Computed values

LAK on r2SCAN geometries predicts that a Zn atom (bonded to 4 O; 3.82 Å from the defect) at interstitial H (charge -1; as H on metal; nearest metals Ga at 1.6 Å, Zn at 1.9 Å, Zn at 3.1 Å, In at 3.2 Å and In at 3.3 Å) in amorphous In-Ga-Zn-O (In:Ga:Zn = 2:1:3) (remark: such values missed their lab check; a learned potential made the glass; usually not the lowest form at this charge; includes a lasting rearrangement of the glass) has a ⁶⁷Zn quadrupole coupling constant (C_Q) of 31.2 MHz.
DFT (r2SCAN) gives Si on Hf's site near the interface of monoclinic HfO2(001) on amorphous SiO2 (3.9 Å into the monoclinic HfO2 from interface 1, at a site bonded to 7 O) (remark: one site in one model; the same calculation in HSE06 missed its lab check) an effective electron correlation energy, U_eff, of the defect in charge state -1 of -0.01 eV.
hybrid DFT (HSE06) predicts that a Si_Ga-O_As pair in ZB GaAs (charge +1, spin 1/2, about C1 symmetry, nucleus: Si with 1 O at 1.62 Å and 3 As at 2.38 to 2.48 Å, part of the defect, 3.96 Å from the atom with the most spin) (remark: this charge is never the stable one; rough, as it's sensitive to the k-mesh; the isotropic part lacks core polarization) has a ²⁹Si A-tensor principal component of least magnitude of 1.45 MHz, a middle principal silicon-29 HFC value by magnitude of 1.73 MHz and a largest-magnitude principal value of the ²⁹Si hyperfine tensor of -3.33 MHz.
r2SCAN+rVV10//rev-vdW-DF2 predicts that the splitting of surface-bound SiH₂Cl₂ into adsorbed SiH₂Cl and one chlorine adatom on the silicon-terminated (112) face of tetragonal WSi₂ precovered with 18.5 tungsten atoms per square nanometer (1.24 nm² of surface per periodic cell) (remark: not checked against measurements; the surface itself rearranges; an adsorbed state may be short-lived; it may split as it lands; the layer is metastable) has a surface reaction energy ΔE, each adsorbate in its own cell of -1.26 eV.
r2SCAN with HSE06 band edges gives a W_Ga center in Ga₇AlAs₈ in F4̄3m (chemically ordered alloy, 4a site, 4 As neighbors, mean bond length 2.46 Å, elemental reservoirs) (remark: not checked against measurements) a formation energy with the Fermi level at midgap of 3.36 eV and a stable charge state q at midgap EF of 1 e.
r2SCAN+rVV10 on rescaled PBEsol geometries gives the Cu adatom on the (100) surface of TiN in Fm3̄m (vicinal (501), unreconstructed, [010] step direction, terrace width 10.5 Å, Cu in the middle of the terrace (1 N + 3 Ti of the terrace), 8.4 Å of step per Cu) (remark: not checked against measurements) an energy relative to the most stable terrace site of 0.02 eV.
r2SCAN+rVV10 gives initially unpassivated ZrN(100) with fluorine adsorbed to an areal density of 7.2 atoms/nm² (simulation cell with a 0.84 nm² cross-section parallel to the surface) a mean net atomic charge (Bader) before modification, surface Zr that gains 1 added F neighbours of 1.99 e, a mean net atomic charge (Bader) after modification, surface Zr with 1 added F neighbors of 2.35 e, a mean interatomic distance, prior to modification, along the Zr–N back bonds that stay intact, for surface Zr binding 1 added F of 2.268 angstrom and a mean Zr–N back-bond length after modification, intact back bonds of surface Zr bonded to 1 added F of 2.330 angstrom.
DFT (r2SCAN) gives LiTaO₃ in R3c (LiNbO₃-type, equibiaxial tensile strain in the (112̄0) plane, relaxed along the plane normal) (remark: past the first instability in r2SCAN) a mean in-plane true stress σ∥ (biaxial ε = 8%) of 14.6 GPa, a mean in-plane true stress σ∥ (biaxial ε = 10%) of 15.5 GPa, a mean in-plane true stress σ∥ (biaxial ε = 12%) of 16.4 GPa, a mean in-plane true stress σ∥ (biaxial ε = 14%) of 16.9 GPa, a mean in-plane true stress σ∥ (biaxial ε = 15.2%) of 17.0 GPa and a mean in-plane true stress σ∥ (biaxial ε = 16%) of 16.9 GPa.
TASK predicts that F-on-N substitution near the SiO₂/polar GaN interfaces (at a depth of 3.2 Å in GaN, measured from interface 1 between its Ga face (0001) and SiO₂) (remark: one site in one model; a metastable level in HSE06; its depth differs with its charge; the same calculation in HSE06 missed its lab check) has an Et − Ev (+2/+1), GaN of 2.46 eV and an Et − Ev (+1/0), GaN of 1.99 eV.
HSE06 ΔSCF on r2SCAN+rVV10 geometries predicts that a surface Si atom (bonded to 4 O, and to N of the adsorbate; 1.2 Å below the adsorbate-free surface's top heavy atom) beside intact adsorbed Hf(NEtMe)4 on amorphous SiO₂ with a surface fluorine density of 4.1 nm⁻² (coverage = 0.69/nm2) (remark: its lab check passed, but had no case like this; one small patch, and a learned potential made the glass; the surface is metastable, as it has a lower form) has a binding energy Eb of the silicon 2p3/2 level with respect to the vacuum level of the surface without adsorbates (calibrated to one measured line) of 109.13 eV and a binding energy offset of the silicon 2p3/2 photoemission peak from the substrate's own peak of -0.44 eV.
r2SCAN+rVV10 predicts that an antiparallel bilayer of MgCl2 on HfS2 sliding from AbC AcB to AbC BaC stacking (sites lettered from the bottom, anions in capitals, strained to a common lattice) (remark: not checked against measurements) has a unit-cell parameter of 3.622 angstrom, an isotropic in-plane strain imposed on the HfS₂ layer of -0.14 %, an isotropic in-plane strain imposed on the MgCl₂ layer of 0.26 %, a change in the potential step ΔV = V(vacuum above) − V(vacuum below) of -6.9 mV, a switchable out-of-plane polarization P_2D (half the absolute change in dipole per area) of 0.030 pC/m and an Eb in AbC AcB stacking of 13.34 meV Å⁻².
rev-vdW-DF2//r2SCAN+rVV10 gives the reaction AsH3(g) + Cl* → AsH2* + HCl(g) (exchange with a surface group; the molecule's H atom bonds to the surface group's Cl atom, and the rest of the molecule stays on the surface) at a surface Ga atom on otherwise clean (110)-oriented GaSb surface (H on an adjacent Sb, 1.58 nm² surface cell) (remark: not checked against measurements) a pre-reaction adsorption energy, negative when bound of -0.61 eV, a reaction energy from separated reactants to separated products of 0.51 eV, an energy of the adsorbed products relative to the separated reactants, before desorption of 0.05 eV and a ΔE_des of the gaseous product of 0.46 eV.